Simulation summary

crystal & space group & functional & heat of formation [eV per atom] \\
\hline
TaNb2AsP2 & Imm2 & DFT-HSE06 & -1.04 \\